Simulation summary

Q: What does SCAN give for the calcium bismuth niobium oxide CaBi2NbO6 [R3] (remark: doubtful: it includes the strain energy of another functional's geometry)?
A: The E_f is -2.13 eV per atom.

Q: What does DFT (PBEsol) give for the tin cadmium selenide SnCdSe2 [P4/mmm]?
A: The E_f is -0.45 eV per atom.

Q: What does r2SCAN meta-GGA give for intermetallic RhCo3Ni2Pt6 [I4/mmm] (remark: doubtful)?
A: The E_f is -0.13 eV per atom.

Task: estimate the TPSS result for intermetallic Ba5In [P4/mmm] (remark: doubtful: it includes the strain energy of another functional's geometry).
Answer: E_f -0.13 eV per atom

Q: What does r2SCAN meta-GGA give for the magnesium mercury zinc telluride Mg2HgZnTe4 [R3m]?
A: The E_f is -0.70 eV per atom.

Q: What does SG4 give for Pb3Hg5S7Se [P3m1]?
A: The E_f is -0.17 eV per atom.

Q: What does rev-vdW-DF2 give for the hafnium tin sulfide Hf2Sn3S10 [P-3m1]?
A: The E_f is -1.00 eV per atom.

Q: What does TM give for Pd2GeS6 [C2/m] (remark: doubtful: it includes the strain energy of another functional's geometry)?
A: The E_f is -0.32 eV per atom.

Q: What does DFT (PBEsol) give for Zr6CrSb2 [P-62m]?
A: The E_f is -0.48 eV per atom.

Task: estimate the r2SCAN meta-GGA result for PoCl2 [Fm-3m].
Answer: E_f -0.10 eV per atom

Task: estimate the DFT (PBEsol) result for intermetallic SrCaBi6 [Amm2].
Answer: E_f -0.47 eV per atom

Task: estimate the DFT (PBEsol) result for intermetallic TaNb2Mo3 [P2/m].
Answer: E_f -0.09 eV per atom

Task: estimate the PET-OMAD-S (machine-learned potential) result for Ca3PSb [Pmmn].
Answer: E_f -1.11 eV per atom

Task: estimate the DFT (PBEsol) result for InAl2AsSb2 [Cm].
Answer: E_f -0.17 eV per atom

Q: What does r2SCAN+rVV10 give for the cesium tantalum iodide CsTaI6 [C2/m] (remark: doubtful: it includes the strain energy of another functional's geometry)?
A: The E_f is -1.10 eV per atom.

Task: estimate the r2SCAN meta-GGA result for the strontium indium arsenide SrInAs [P-6m2].
Answer: E_f -0.70 eV per atom

Q: What does PET-OMat-S (machine-learned potential) give for intermetallic Ru9Ni [P-6m2]?
A: The E_f is 0.03 eV per atom.

Q: What does WC give for CdZn4SSe4 [I-4m2] (remark: doubtful: it includes the strain energy of another functional's geometry)?
A: The E_f is -0.66 eV per atom.

Task: estimate the r2SCAN+rVV10 result for intermetallic Fe7Cu [Fm-3m].
Answer: E_f 0.11 eV per atom

Task: estimate the vdW-DF3-opt2 result for intermetallic WIr5 [Amm2] (remark: doubtful: it includes the strain energy of another functional's geometry).
Answer: E_f -0.16 eV per atom

Q: What does vdW-DF2 give for the rubidium copper silver phosphide Rb4CuAgP2 [Cm] (remark: doubtful: it includes the strain energy of another functional's geometry)?
A: The E_f is -0.44 eV per atom.

Q: What does HSE06 hybrid DFT give for the yttrium lutetium indium oxide YLuIn2O6 [P-3m1]?
A: The E_f is -2.69 eV per atom.

Q: What does PET-MAD-S 1.6 (machine-learned potential) give for lithium hexafluorostannate [P321]?
A: The E_f is -2.98 eV per atom.

Q: What does AM05 give for the lithium scandium rhodium antimonide LiScRhSb [F-43m]?
A: The E_f is -0.86 eV per atom.

Task: estimate the HSE06 hybrid DFT result for the cobalt rhodium arsenide CoRhAs2 [Pmn2_1].
Answer: E_f -0.36 eV per atom

Q: What does SevenNet-0 (machine-learned potential) give for MgV4Co5 [P4/mmm]?
A: The E_f is -0.11 eV per atom.

Q: What does DFT (PBEsol) give for NaCaTiBiO6 [F-43m]?
A: The E_f is -2.10 eV per atom.

Q: What does PET-MAD-S 1.6 (machine-learned potential) give for ScSi2 [I41/amd]?
A: The E_f is -0.39 eV per atom.

Q: What does HSE06 hybrid DFT give for CoAu2Sn2 [P3m1] (remark: doubtful: a missing or small moment may come from starting with too little spin, or none)?
A: The E_f is 0.16 eV per atom.

Task: estimate the rSCAN result for the hafnium vanadium fluoride HfVF6 [I4/mmm] (remark: doubtful: it includes the strain energy of another functional's geometry).
Answer: E_f -3.76 eV per atom

Q: What does DFT (PBEsol) give for the potassium neptunium sulfide KNp2S6 [Immm]?
A: The E_f is -1.11 eV per atom.

Task: estimate the OFR2 result for intermetallic LaAgGa [P6_3/mmc] (remark: doubtful: it includes the strain energy of another functional's geometry).
Answer: E_f -0.49 eV per atom